Computed values

Formula  Space group  Case  Method  Remark  Result
Ni2SiGe  Pmc21  (010) surface, 17.0 Å film  DFT-r2SCAN  -  mean density of states in a window of roughly ±0.2 eV centred on E$_{F}$ 0.403 states/eV per atom
AuSn$_{4}$  -  thin (001)-oriented layer, about 10 Å thick, with Bi for the outermost Sn  rev-vdW-DF2  -  mean density of states in a window of roughly ±0.2 eV centred on E$_{F}$ 0.421 states/eV per atom
Pt$_{2}$SSe$_{2}$Te  P3m1, No. 156  -  vdW-DF-cx  -  mean density of states in a window of roughly ±0.2 eV centred on E$_{F}$ 0.271 states/eV per atom
ZrTi$_{4}$N$_{5}$  I4/m, No. 87  -  DFT-PBEsol  -  mean density of states in a window of roughly ±0.2 eV centred on E$_{F}$ 0.407 states/eV per atom
Cr  -  (111) film, about 11 Å thick, with Fe for the outermost Cr  DFT-PBEsol  doubtful  mean density of states in a window of roughly ±0.2 eV centred on E$_{F}$ 0.947 states/eV per atom; DOS spin polarization near E$_{F}$ -11.08 %; largest on-site spin moment 2.219 μ_B
WGeSi(100) surface  C2/m, No. 12  16.0 Å film  DFT-PBE  -  mean density of states in a window of roughly ±0.2 eV centred on E$_{F}$ 0.547 states/eV per atom
TaNiSi2  Pmn21  -  DFT-PBE  -  mean density of states in a window of roughly ±0.2 eV centred on E$_{F}$ 0.531 states/eV per atom
PtPd$_{3}$Ni$_{2}$Si$_{3}$(010) surface  Amm2, No. 38  21.1 Å film  DFT-r2SCAN  -  mean density of states in a window of roughly ±0.2 eV centred on E$_{F}$ 0.238 states/eV per atom
Co$_{2}$FeAl(110) surface  Fm$\bar{3}$m, No. 225  8.0 Å film  DFT-PBE  -  mean density of states in a window of roughly ±0.2 eV centred on E$_{F}$ 0.700 states/eV per atom; DOS spin polarization near E$_{F}$ -21.50 %; largest on-site spin moment 2.719 μ_B
FeCo$_{2}$Pt(110) surface  Pmmm, No. 47  6.3 Å film  DFT-PBEsol  -  mean density of states in a window of roughly ±0.2 eV centred on E$_{F}$ 1.102 states/eV per atom; DOS spin polarization near E$_{F}$ -71.54 %; largest on-site spin moment 2.851 μ_B
LiMnAs(100) surface  P4/nmm, No. 129  3.8 Å film  DFT-PBEsol  not the ground state  mean density of states in a window of roughly ±0.2 eV centred on E$_{F}$ 0.739 states/eV per atom; DOS spin polarization near E$_{F}$ -27.31 %; largest on-site spin moment 2.796 μ_B
D022 TaAl3  I4/mmm  -  DFT-PBE  -  mean density of states in a window of roughly ±0.2 eV centred on E$_{F}$ 0.165 states/eV per atom; ⟨v$_{F}$⟩ 3.444 10⁵ m/s
CoNiAl2  P21  (001) surface, 13.7 Å film  DFT-PBEsol  -  mean density of states in a window of roughly ±0.2 eV centred on E$_{F}$ 0.705 states/eV per atom
TiFeB$_{2}$(100) surface  Pmn2$_{1}$, No. 31  4.5 Å film  DFT-PBE  not the ground state  mean density of states in a window of roughly ±0.2 eV centred on E$_{F}$ 0.663 states/eV per atom; DOS spin polarization near E$_{F}$ 11.52 %; largest on-site spin moment 1.514 μ_B
HfTiGe$_{2}$Si$_{2}$(110) surface  F222, No. 22  10.7 Å film  DFT-r2SCAN  -  mean density of states in a window of roughly ±0.2 eV centred on E$_{F}$ 0.416 states/eV per atom
LaRhSi$_{3}$(100) surface  I4mm, No. 107  4.2 Å film  DFT-PBEsol  doubtful  mean density of states in a window of roughly ±0.2 eV centred on E$_{F}$ 0.708 states/eV per atom
AlCu(11$\bar{2}$0) surface  R$\bar{3}$m, No. 166  6.9 Å film  DFT (LDA)  -  mean density of states in a window of roughly ±0.2 eV centred on E$_{F}$ 0.346 states/eV per atom
Zn$_{2}$Al$_{3}$(010) surface  Immm, No. 71  14.2 Å film  PBE+D3  -  mean density of states in a window of roughly ±0.2 eV centred on E$_{F}$ 0.378 states/eV per atom
Ta$_{3}$Nb(010) surface  Cmmm, No. 65  9.4 Å film  DFT-PBE  -  mean density of states in a window of roughly ±0.2 eV centred on E$_{F}$ 1.383 states/eV per atom
TiSnSe4  C2/m  sheet, 1 layer  PBE+D3(BJ)  -  mean density of states in a window of roughly ±0.2 eV centred on E$_{F}$ 0.206 states/eV per atom
NbMoS$_{4}$  Cm, No. 8  isolated sheet, 2 layers  DFT (LDA)  -  mean density of states in a window of roughly ±0.2 eV centred on E$_{F}$ 0.533 states/eV per atom
YTiGe(100) surface  P4/nmm, No. 129  10.0 Å film  DFT-PBE  -  mean density of states in a window of roughly ±0.2 eV centred on E$_{F}$ 1.287 states/eV per atom
TaMo$_{5}$  Cmmm, No. 65  -  PW91  -  mean density of states in a window of roughly ±0.2 eV centred on E$_{F}$ 0.541 states/eV per atom
Ti$_{3}$NbN$_{4}$(110) surface  P4/mmm, No. 123  4.3 Å film  DFT-PBE  -  mean density of states in a window of roughly ±0.2 eV centred on E$_{F}$ 0.627 states/eV per atom
ScTaPt2  Amm2  -  DFT-PBE  -  mean density of states in a window of roughly ±0.2 eV centred on E$_{F}$ 0.619 states/eV per atom; ⟨v$_{F}$⟩ 3.342 10⁵ m/s
CoNi2Al3  P-3m1  (10-10) surface, 14.0 Å film  DFT-PBE  -  mean density of states in a window of roughly ±0.2 eV centred on E$_{F}$ 0.623 states/eV per atom
PdCoO$_{2}$ delafossite(11$\bar{2}$0) surface  -  5.7 Å film  PBEsol+U  -  mean density of states in a window of roughly ±0.2 eV centred on E$_{F}$ 0.321 states/eV per atom
AgAl(11$\bar{2}$0) surface  R$\bar{3}$m, No. 166  8.9 Å film  DFT-PBE  -  mean density of states in a window of roughly ±0.2 eV centred on E$_{F}$ 0.417 states/eV per atom
L10 PdPt  P4/mmm  (110) surface, 9.7 Å film  rev-vdW-DF2  -  mean density of states in a window of roughly ±0.2 eV centred on E$_{F}$ 1.813 states/eV per atom
C11b WSi$_{2}$(001) surface  -  11.8 Å film  DFT-PBE  -  mean density of states in a window of roughly ±0.2 eV centred on E$_{F}$ 0.528 states/eV per atom
KNaGe$_{7}$  P3m1, No. 156  -  DFT-PBE  doubtful  mean density of states in a window of roughly ±0.2 eV centred on E$_{F}$ 0.305 states/eV per atom
AuGa(001) surface  Pnma, No. 62  12.9 Å film  DFT-PBE  -  mean density of states in a window of roughly ±0.2 eV centred on E$_{F}$ 0.334 states/eV per atom